palladium silicide (Pd3Si2) (R-3m), -2.4% biaxial strain in the (0001) plane by DFT (r2SCAN) (remark: doubtful) => energy relative to the unstrained cell 13.15 meV/atom